First-principles data

monoclinic hafnium dioxide in P2₁/c, no. 14, Al on the Hf site (AlHf), charge 0, spin 1/2, about C1 symmetry, nucleus: Hf with 7 O at 2.03 to 2.29 Å, 2.29 Å from the atom with the most spin by HSE06 hybrid DFT (remark: a lower, rearranged state exists; the isotropic part lacks core polarization) => isotropic ¹⁷⁷Hf hyperfine coupling a -15.0 MHz, axial ¹⁷⁷Hf hyperfine coupling b (A∥ = a + 2b) -0.80 MHz